Crystal	Symmetry	Theory	Debye characteristic temperature from elastic data [K]
Hf2 Nb1 Sn1	#63	GGA-PBEsol	258.9
Al1 In1 Se2	#8	r2SCAN meta-GGA	190.6